First-principles data

According to r2SCAN+rVV10, a top Mg atom (originally bonded to 5 F) carrying 1 CH3COO (the surface has 1 F fewer) on (110)-oriented MgF2 surface (1.58 nm² cell) has an atoms-in-molecules (AIM) Bader charge of Mg of 1.79 e, a total Bader charge on the ligands of -0.87 e, a Δz of the Mg atom (positive outward) of 0.15 angstrom, a shortest bond length between the Mg atom and the surface of 2.00 angstrom and a number of remaining Mg–surface bonds of 5.

At the r2SCAN ΔSCF level, S_O-Lu_Hf in monoclinic hafnium(IV) oxide (space group P21/c, no. 14) (charge +1, on the O site with 3 Hf at 2.04 to 2.14 Å, atom: S with 1 O at 1.72 Å, 3 Hf at 2.51 to 2.67 Å and 1 Lu at 2.69 Å, part of the defect) (remark: such values missed their lab check, which had only other elements) shows a S 2p core-level binding energy shift relative to substitutional S on the O site in charge state 0 of 2.86 eV, an initial-state component of the S 2p XPS chemical shift, referenced to sulfur substituting for oxygen in the 0 charge state of 2.80 eV and a final-state contribution to the S 2p core-level shift relative to S on the O site in charge state 0 of 0.06 eV.

According to r2SCAN+rVV10, the removal of one surface atom as SiF4(g) on rearranged form of amorphous Si3N4 with F and NH, after replacing 3.4 N per nm² by 3 F each (1.16 nm² cell) (remark: not checked against measurements; a rebuilt layer, which a real surface needn't reach; an upper bound; one patch of a glass that a learned potential made) has a ΔE_removal at the most favorable site found, with any ligands drawn from the surface of 2.98 eV.

According to HSE06 on r2SCAN geometries, InGaZnO4 (R3m) with Sb on 25% of the Zn sites (3.1×10²¹ cm⁻³) (crystal with Ga and Zn in separate layers, periodic array of neutral dopants, at the undoped r2SCAN lattice, site symmetry 1, no spin-orbit coupling) (remark: this method missed its lab check; the host is distorted throughout the cell; another form is close in energy, and other methods may prefer it) has an electron optical mass parallel to c for the rigid-band host at equal carrier concentration of 1.05 m_0 and an optical effective mass perpendicular to the c axis (undoped host, rigid bands, same electron concentration) of 0.532 m_0.

According to HSE06, Al on Zr's site next to W on Hf's site in HfZrO4 (space group Pc) (polar orthorhombic phase, Hf and Zr in alternate (001) planes, charge 0, spin 1/2, about C1 symmetry, nucleus: O with 1 W at 1.91 Å, 1 Hf at 2.23 Å and 1 Zr at 2.23 Å, 1.91 Å from the atom with the most spin) has a Fermi contact hyperfine coupling a_iso of ¹⁷O of 1.35 MHz, an anisotropic ¹⁷O hyperfine coupling constant b (A∥ = a + 2b) of -5.86 MHz, a CQ(¹⁷O) of 3.13 MHz, an electric field gradient asymmetry parameter of 0.41, a N↑ − N↓ in the atom's Voronoi cell of 0.032 electrons and an integrated p spin density inside the atomic PAW sphere of 0.007 electrons.

According to GGA-PBEsol, a single In adatom on the Pd(100) surface has a d_min(adatom–Pd) at the lowest-energy adsorption site of 2.64 angstrom, an elevation above the unadsorbed surface's outermost atom at the energetically lowest site of 1.77 angstrom, a Bader charge at the preferred adsorption site of 0.56 e and an absolute Hirshfeld spin moment of the adatom at its most stable site of 0.00 Bohr magnetons.

At the rev-vdW-DF2 level, the reaction Ru(CH3C(CH)CHC(CH2)CH3)* → Ru* + CH3C(CH)CHC(CH2)CH3* on Ru(10-15) precovered with 13.3 O per nm² (1.35 nm² cell) (remark: the layer rearranges into a higher form than its reference, and a lower one may exist; the search may have missed a lower arrangement of the layer) shows a transition-state Ru–C bond length for the bond being broken of 2.35 angstrom, a magnitude of the imaginary vibrational wavenumber at the saddle point, slab kept rigid of 52 cm^-1, a q_Bader(ads) at the TS of 0.58 e and a ZPE difference between transition state and initial state of -0.08 eV.

At the r²SCAN level, an In atom (neighbours O at 2.05, 2.10, 2.15, 2.17, 2.18 and 2.47 Å; nearest metal Ga at 3.20 Å; 3.32 Å from the defect) at interstitial H (charge +1; as a hydroxyl; nearest metals Ga at 2.4 Å, In at 2.6 Å, Ga at 2.7 Å, Ga at 2.7 Å and In at 3.2 Å) in amorphous 3:2:1 indium-gallium-zinc oxide (remark: such values missed their lab check, which had only other elements; a learned potential made the glass) shows a nuclear quadrupole interaction constant C_Q(¹¹⁵In) of 237 MHz and a quadrupolar asymmetry parameter ηQ of 0.19.

At the r2SCAN+rVV10 level, an isolated Ta adatom on single-layer MoSe2 (remark: the adatom is metastable, as it's lower once it enters or rearranges the surface) shows a d_min(adatom–Se) at the lowest-energy adsorption site of 2.49 angstrom, an elevation above the unadsorbed surface's outermost atom at the energetically lowest site of 1.55 angstrom, a Bader charge at the preferred adsorption site of 0.85 e and an absolute Hirshfeld spin moment of the adatom at its most stable site of 2.73 Bohr magnetons.

At the r2SCAN+rVV10 level, PH3 on GaN(10-10) where each outermost Ga holds one OH and each outermost N holds one H (coverage 1.01 per nm², intact) shows a nearest nonbonded approach of adsorbate P to surface H of 2.75 angstrom and a largest P-H bond length change upon adsorption of -0.003 angstrom.

According to LAK with a full core hole on r2SCAN geometries, an O atom (neighbours Ga at 1.85 Å (which has 5 O), Ga at 1.88 Å (5 O), Ga at 1.94 Å (4 O); 2.62 Å from the defect) at an O vacancy (charge 0; the missing O was bonded to 3 Ga; nearest metals Ga at 1.5 Å, Ga at 1.6 Å, Ga at 2.1 Å, Ga at 3.3 Å and Ga at 3.4 Å) in amorphous indium gallium oxide with an atomic In:Ga ratio of 1:5 (remark: such values missed their lab check; a learned potential made the glass) has an O K-edge absorption onset shift relative to the same atom without the defect of -0.31 eV and an E_centroid(with defect) − E_centroid(without defect) for the same atom's O K-edge absorption of 0.12 eV.

According to r²SCAN, substitutional W at the Al site of the Σ5 (210)[001] symmetric tilt grain boundary in CsCl-type RuAl (substituting for Al 2.1 Å from the boundary plane, one solute atom per 1.19 nm²) (remark: not checked against measurements) has a solute binding energy relative to a substitutional site in bulk RuAl, negative if bound of 0.56 eV.

According to ωB97M-V/SMD//B3LYP-D4 with 12 explicit outer waters, [Cu(H3SiO4)2]− in water (linear, singlet, ligand bound by 2 O, protonated at O ×6; ligand, in any protonation state: silicate) has an intrinsic atomic orbital charge summed over the explicit outer waters of -0.13 e.

According to ωB97M-V//ωB97X-D3(BJ), gaseous Sc(allyl)3 (name: tris(allyl)scandium) (remark: not checked against measurements) has a vertical ionization potential of 7.62 eV, an adiabatic IE of 7.14 eV, an adiabatic EA of 0.40 eV and a negative-ion vertical detachment energy of 0.56 eV.

According to r2SCAN with HSE06 band edges, K_i in zincblende zinc monosulfide (space group F-43m, no. 216) (with the pure elements as reservoirs) (remark: a lower state may be missing; not checked against measurements) has a formation energy (EF = Eg/2) of 2.24 eV and a q minimizing the formation energy E_f(q) at EF = Eg/2 above the VBM of 1 e.

At the r²SCAN level, an O atom (bonded to 2 In and 2 Zn; 2.61 Å from the defect) at an O vacancy holding two H (charge 0; as two H on metals; the missing O was bonded to 3 In and 1 Zn; nearest metals Zn at 1.9 Å, In at 2.1 Å, In at 2.2 Å, In at 2.8 Å and In at 3.0 Å) in amorphous indium zinc oxide with an atomic In:Zn ratio of 1:1 (remark: not checked against measurements; a learned potential made the glass; with the core hole its sign may differ) shows an initial-state O 1s core-level shift (CLS) from the mean O binding energy in the defect-free film of -0.01 eV and an initial-state O 1s core-level binding energy shift relative to the same atom in the defect-free structure of -0.10 eV.

At the PBEsol on HSE06 geometries level, Ti_Al-Ga_Al in wurtzite aluminium nitride (space group P63mc, no. 186) (charge 0, spin 1/2, about C1 symmetry, nucleus: Ga with 4 N at 1.93 to 1.96 Å, part of the defect, 3.19 Å from the atom with the most spin) (remark: the sign means little, as η is near 1) shows a ⁶⁹Ga quadrupole coupling constant of 6.16 MHz.

According to RPBE on r2SCAN geometries, Ag_C in columbium carbide (space group Fm-3m, no. 225) (remark: not checked against measurements; the ideal crystal is unstable in this method) has a defect formation energy of dissolved Ag, carbon chemical potential from diamond, Ag from its bulk of 4.72 eV.

At the r2SCAN with HSE06 band edges level, Ni_Al in AlGa7As8 (space group F-43m, no. 216) (an ordered alloy, with the pure elements as reservoirs) (remark: not checked against measurements) shows a formation energy (EF = Eg/2) of 1.84 eV and a q minimizing the formation energy E_f(q) at EF = Eg/2 above the VBM of -1 e.

At the ωB97X-D3(BJ) level, the reactant complex of the gas-phase oxidative addition PtCl2(CO) + HBr → PtHBrCl2(CO) (singlet) shows a Br-H bond length (bond that breaks during the reaction) of 1.44 angstrom, a bromine-hydrogen bond order from Mayer analysis for the bond that the reaction breaks of 0.92, a platinum–bromine distance for the bond that the reaction forms of 2.50 angstrom, a Pt-Br Mayer bond order (bond formed by the reaction) of 0.46, a platinum–hydrogen distance for the bond that the reaction forms of 2.93 angstrom and a Pt-H Mayer bond order (bond formed by the reaction) of 0.00.

According to RPBE//r2SCAN+rVV10, initially bare α-Al2O3(1-102), after replacing 6.6 O per nm² by S (1.22 nm² cell) (remark: a rebuilt layer, which a real surface needn't reach) has a vacuum level shift relative to the unmodified surface, referenced to the electrostatic potential deep in the slab of 1.52 eV.

According to r²SCAN, Hf at the Σ5 (001) twist grain boundary in fcc Cu (substituting on the most compressed Cu site, one solute atom per 0.64 nm²) (remark: this method missed its lab check; may depend strongly on the coverage) has a segregation energy ΔE_seg from a bulk Cu substitutional site (negative if bound) of -0.75 eV.

According to HSE06 on r2SCAN geometries, a Ga atom (bonded to 5 O; 3.85 Å from the defect) at an O vacancy (charge +2; the missing O was bonded to 2 In and 1 Ga; nearest metals Ga at 2.1 Å, In at 2.2 Å, In at 2.4 Å, Ga at 2.9 Å and Ga at 3.4 Å) in amorphous indium gallium oxide with an atomic In:Ga ratio of 1:2 (remark: such values missed their lab check; a learned potential made the glass) has a NQCC C_Q for Ga-71 of -21.5 MHz.

According to TASK, interstitial O at the interfaces of SiO2 with both polar surfaces of 4H-SiC (0.3 Å into the 4H-SiC from interface 1, the Si face, (0001), of 4H-SiC against SiO2, bonded to 1 C + 1 Si at charge 0, bonded to 2 Si at charge -2) (remark: one site in one model; shallow levels aren't counted; the defect moves or rebonds away from this site; its depth differs with its charge) has a q(EF = E_VBM), 4H-SiC of 0.00 e and a defect charge state with the Fermi level at the conduction band edge of 4H-SiC of -2 e.